Ba5OSe4 (I4, #79) by r2SCAN+rVV10 → number of electrons in occupied 5p states per Ba atom 6.0, occupied Ba 5p band centre relative to the VBM -11.87 eV, number of electrons in occupied 2p states per O atom 5.4, occupied O 2p band centre relative to the VBM -0.95 eV, number of electrons in occupied 4p states per Se atom 5.4, occupied Se 4p band centre relative to the VBM -0.88 eV
VMoP (Pnma) by r2SCAN → number of electrons in occupied 3d states per V atom 4.1, occupied V 3d band center relative to the Fermi level -2.41 eV, number of electrons in occupied 4d states per Mo atom 5.4, occupied Mo 4d band center relative to the Fermi level -3.21 eV, number of electrons in occupied 3p states per P atom 3.6, occupied P 3p band center relative to the Fermi level -5.55 eV
La2InSn (Imma, #74) by r2SCAN → number of electrons in occupied 5p states per In atom 1.9, occupied In 5p band center relative to the Fermi level -1.74 eV, number of electrons in occupied 5s states per Sn atom 1.3, occupied Sn 5s band center relative to the Fermi level -7.24 eV, number of electrons in occupied 5p states per Sn atom 2.7, occupied Sn 5p band center relative to the Fermi level -1.94 eV
ordered PtIn0.5Ga0.5 (P21/m, #11) by r2SCAN → number of electrons in occupied 4s states per Ga atom 1.2, occupied Ga 4s band center relative to the Fermi level -6.83 eV, number of electrons in occupied 4p states per Ga atom 2.0, occupied Ga 4p band center relative to the Fermi level -4.14 eV
Y2NbIr4Ge3 (P-4m2, #115) by r2SCAN → number of electrons in occupied 4s states per Ge atom 1.3, occupied Ge 4s band center relative to the Fermi level -9.85 eV, number of electrons in occupied 4p states per Ge atom 2.9, occupied Ge 4p band center relative to the Fermi level -4.18 eV
HfCuSi (P4/nmm) by r2SCAN → number of electrons in occupied 5d states per Hf atom 3.2, occupied Hf 5d band center relative to the Fermi level -2.40 eV, number of electrons in occupied 3d states per Cu atom 9.7, occupied Cu 3d band center relative to the Fermi level -3.85 eV, number of electrons in occupied 3p states per Si atom 3.3, occupied Si 3p band center relative to the Fermi level -3.56 eV
YSbOSe2 (P4/nmm, #129) by r2SCAN+rVV10 → number of electrons in occupied 4d states per Y atom 1.3, occupied Y 4d band center relative to the Fermi level -4.20 eV, number of electrons in occupied 5s states per Sb atom 1.8, occupied Sb 5s band center relative to the Fermi level -9.30 eV, number of electrons in occupied 5p states per Sb atom 2.2, occupied Sb 5p band center relative to the Fermi level -4.20 eV
ordered ScSe0.8S0.2 (Immm, #71) by r2SCAN → number of electrons in occupied 3d states per Sc atom 2.0, occupied Sc 3d band center relative to the Fermi level -3.33 eV, number of electrons in occupied 4p states per Se atom 4.8, occupied Se 4p band center relative to the Fermi level -5.31 eV, number of electrons in occupied 3p states per S atom 4.8, occupied S 3p band center relative to the Fermi level -5.73 eV
C7H5IO (P212121, #19) by r2SCAN+rVV10 → number of electrons in occupied 2p states per C atom 2.7, occupied C 2p band centre relative to the VBM -4.85 eV, number of electrons in occupied 1s states per H atom 0.7, occupied H 1s band centre relative to the VBM -5.88 eV, number of electrons in occupied 2p states per O atom 4.6, occupied O 2p band centre relative to the VBM -3.71 eV
TiNiIrPt (Pmmm, #47) by r2SCAN → number of electrons in occupied 3d states per Ti atom 2.8, occupied Ti 3d band center relative to the Fermi level -3.02 eV, number of electrons in occupied 3d states per Ni atom 8.8, occupied Ni 3d band center relative to the Fermi level -2.10 eV, number of electrons in occupied 5d states per Ir atom 8.0, occupied Ir 5d band center relative to the Fermi level -3.25 eV
Zr3Ir2PdZnGa2 (Amm2) by r2SCAN → number of electrons in occupied 3d states per Zn atom 9.9, occupied Zn 3d band center relative to the Fermi level -7.16 eV, number of electrons in occupied 4s states per Ga atom 1.2, occupied Ga 4s band center relative to the Fermi level -6.96 eV, number of electrons in occupied 4p states per Ga atom 2.4, occupied Ga 4p band center relative to the Fermi level -3.06 eV
Y4Ge3Si (Pmm2) by r2SCAN → number of electrons in occupied 3p states per Si atom 2.9, occupied Si 3p band center relative to the Fermi level -2.86 eV
La2MgP2 (P4/mbm, #127) by r2SCAN → number of electrons in occupied 5d states per La atom 2.2, number of electrons in occupied 4f states per La atom 0.2, occupied La 4f band center relative to the Fermi level -1.99 eV, number of electrons in occupied 3p states per P atom 3.9, occupied P 3p band center relative to the Fermi level -2.68 eV
YCr2O6 (P-31m, #162) by r2SCAN+U → number of electrons in occupied 4d states per Y atom 1.0, occupied Y 4d band center relative to the Fermi level -3.85 eV, number of electrons in occupied 3d states per Cr atom 3.9, occupied Cr 3d band center relative to the Fermi level -3.59 eV, number of electrons in occupied 2p states per O atom 4.8, occupied O 2p band center relative to the Fermi level -3.36 eV
BiB3S6 (P1, #1) by r2SCAN → number of electrons in occupied 6s states per Bi atom 1.9, occupied Bi 6s band centre relative to the VBM -10.60 eV, number of electrons in occupied 6p states per Bi atom 2.2, number of electrons in occupied 2p states per B atom 2.3, number of electrons in occupied 3p states per S atom 4.3, occupied S 3p band centre relative to the VBM -3.42 eV
CoSn2V3(PO4)6 (P1, #1) by r2SCAN+U → number of electrons in occupied 3d states per Co atom 7.2, occupied Co 3d band centre relative to the VBM -2.42 eV, number of electrons in occupied 5s states per Sn atom 1.8, occupied Sn 5s band centre relative to the VBM -3.70 eV, number of electrons in occupied 5p states per Sn atom 0.9, occupied Sn 5p band centre relative to the VBM -3.87 eV
Tl2FeP2O6 (C2/m, #12) by r2SCAN+U → number of electrons in occupied 6s states per Tl atom 1.9, occupied Tl 6s band centre relative to the VBM -3.43 eV, number of electrons in occupied 6p states per Tl atom 0.6, occupied Tl 6p band centre relative to the VBM -4.35 eV, number of electrons in occupied 3d states per Fe atom 6.1, occupied Fe 3d band centre relative to the VBM -3.34 eV
LaMgFeSnO6 (Pc, #7) by r2SCAN+U → number of electrons in occupied 5d states per La atom 1.2, occupied La 5d band centre relative to the VBM -2.86 eV, number of electrons in occupied 4f states per La atom 0.2, occupied La 4f band centre relative to the VBM -1.89 eV, number of electrons in occupied 3d states per Fe atom 5.6, occupied Fe 3d band centre relative to the VBM -5.56 eV
Ag5Ga2Al2 (C2/m, #12) by r2SCAN → number of electrons in occupied 3p states per Al atom 2.4, occupied Al 3p band center relative to the Fermi level -4.15 eV
C10H10Br2CdN2 (Pnnm, #58) by r2SCAN+rVV10 → number of electrons in occupied 2p states per N atom 3.6, occupied N 2p band centre relative to the VBM -4.53 eV, number of electrons in occupied 1s states per H atom 0.7, occupied H 1s band centre relative to the VBM -6.11 eV, number of electrons in occupied 4d states per Cd atom 10, occupied Cd 4d band centre relative to the VBM -6.78 eV
Na2Y2PaS6 (C2/m, #12) by r2SCAN+rVV10 → number of electrons in occupied 4d states per Y atom 1.7, number of electrons in occupied 6d states per Pa atom 2.4, number of electrons in occupied 5f states per Pa atom 1.8, occupied Pa 5f band centre relative to the VBM -1.36 eV, number of electrons in occupied 3p states per S atom 4.7, occupied S 3p band centre relative to the VBM -3.61 eV
Ti4NbGa3 (I4/mcm, #140) by r2SCAN → number of electrons in occupied 3d states per Ti atom 2.8, occupied Ti 3d band center relative to the Fermi level -1.41 eV, number of electrons in occupied 4d states per Nb atom 4.4, occupied Nb 4d band center relative to the Fermi level -2.12 eV, number of electrons in occupied 4s states per Ga atom 1.2, occupied Ga 4s band center relative to the Fermi level -6.81 eV
Mn3RhSe6 (R3, #146) by r2SCAN → number of electrons in occupied 3d states per Mn atom 5.3, occupied Mn 3d band center relative to the Fermi level -3.63 eV, number of electrons in occupied 4d states per Rh atom 7.9, occupied Rh 4d band center relative to the Fermi level -2.86 eV, number of electrons in occupied 4p states per Se atom 4.6, occupied Se 4p band center relative to the Fermi level -3.40 eV
Zr6N (P-31m, #162) by r2SCAN → number of electrons in occupied 4d states per Zr atom 2.9, occupied Zr 4d band center relative to the Fermi level -1.42 eV, number of electrons in occupied 2p states per N atom 4.1, occupied N 2p band center relative to the Fermi level -4.88 eV